formula & case & functional & remark & result \\
\hline
wurtzite ZnO with Mg on 50% of the cation sites & (0001) film at -2% biaxial strain, one quasi-random Zn24Mg24O48 cell & HSE06 on r2SCAN+rVV10 geometries & this method missed its lab check & calculated band gap (counting any defect levels) 3.72 eV \\
wurtzite AlN with Mg on 4.17% of the cation sites and Zr on 4.17% of the cation sites & stress-free, one quasi-random Al44Mg2Zr2N48 cell, uniform polarization reversal through the layered hexagonal structure & HSE06 on r2SCAN+rVV10 geometries & - & calculated band gap (at the transition state) 3.90 eV \\
t-HfO2:Dy (P42/nmc) with 12.5% Dy on the cation sublattice and 3.12% charge-compensating V_O on the O sublattice & stress-free, one quasi-random Hf28Dy4O62 cell & HSE06 on r2SCAN+rVV10 geometries & not checked against measurements; the tetragonal cell is distorted, and is tetragonal only on average; 4f levels left out & calculated band gap (counting any defect levels) 6.00 eV \\
SrTiO3–BaTiO3 perovskite superlattice with (110) orientation & 2 and 2 cation planes in turn, stress-free, space group Pc & LDA & not checked against measurements & calculated band gap 1.93 eV \\
tetragonal (P42/nmc) Hf0.5Zr0.5O2 with Ge on 6.25% of the cation sites & clamped to the polar phase's (111) plane at +1% biaxial strain, in its own lowest orientation, one quasi-random Hf15Zr15Ge2O64 cell & LDA & not checked against measurements; the tetragonal cell is distorted, and is tetragonal only on average & calculated band gap (counting any defect levels) 4.23 eV \\
t-Hf0.5Zr0.5O2:B (P42/nmc) with 6.25% B on the cation sublattice and 1.56% charge-compensating V_O on the O sublattice & stress-free, one quasi-random Hf15Zr15B2O63 cell & HSE06 on r2SCAN+rVV10 geometries & not checked against measurements; the tetragonal cell is distorted, and is tetragonal only on average & calculated band gap (counting any defect levels) 5.58 eV \\
Y-doped rutile TiO2 with 2 Y replacing Ti and 1 O vacancy per 8 formula units & lowest arrangement found, (110) film clamped to the lattice of MoO2, space group C2 & LDA & not checked against measurements; the rutile cell is partly reconstructed; functionals give different space groups; for one orientation of the dopants & calculated band gap 2.49 eV \\
polar orthorhombic (Pca21) ZrO2 with La on 6.25% of the cation sites, Ce on 3.12% of the cation sites and compensating vacancies on 1.56% of the O sites & stress-free, one quasi-random Zr29La2CeO63 cell & LDA & not checked against measurements & calculated band gap (counting any defect levels) 2.15 eV \\
perovskite BaTiO3 with 2 Hf for Ti in 8 formula units & one quasi-random cell, stress-free, space group Cm & HSE06 on r2SCAN+rVV10 geometries & not checked against measurements & calculated band gap 3.99 eV \\
AbbA CaB stacking configuration of the parallel CdBr2-on-InSe bilayer & sites lettered from the bottom, anions in capitals, strained to a common lattice & HSE06 on r2SCAN+rVV10 geometries & not checked against measurements & calculated band gap 2.37 eV \\
defective monoclinic Hf0.5Zr0.5O2 (P21/c) containing non-charge-compensated O vacancies, 3.12% of O sites & clamped to the polar phase's (001) plane at +2% biaxial strain, in its own lowest orientation, one quasi-random Hf16Zr16O62 cell & GGA-PBEsol & not checked against measurements & calculated band gap (counting any defect levels) 0.84 eV \\
a stack of WS2, MoS2 and WS2 (bottom to top) in AbA CaC AbA stacking & sites lettered from the bottom, anions in capitals, strained to a common lattice & LDA & not checked against measurements & calculated band gap 1.02 eV \\
multilayer WSe2 (layers: 5, stacking: AbA BcB AbA BaB AbA) & sites lettered from the bottom, anions in capitals & r2SCAN+rVV10 & not checked against measurements & calculated band gap 1.22 eV \\
polar orthorhombic (Pca21) Hf0.5Zr0.5O2 with Ca on 3.12% of the cation sites and compensating vacancies on 1.56% of the O sites & (001) film at 0% biaxial strain, one quasi-random Zr16Hf15CaO63 cell & r2SCAN+rVV10 & not checked against measurements & calculated band gap (counting any defect levels) 3.96 eV \\
monoclinic (P21/c) HfO2 with Al on 3.12% of the cation sites and F on 1.56% of the anion sites & stress-free, one quasi-random Hf31AlO63F cell & HSE06 on r2SCAN+rVV10 geometries & not checked against measurements & calculated band gap (counting any defect levels) 5.70 eV \\
polar Pca2₁ phase of ZrO2 with 6.25 cat.% Ti & clamped to the polar phase's (111) plane at +3% biaxial strain, in its own lowest orientation, one quasi-random Zr30Ti2O64 cell & HSE06 on r2SCAN+rVV10 geometries & not checked against measurements; the best-oriented polar phase is strongly distorted & calculated band gap (counting any defect levels) 4.76 eV \\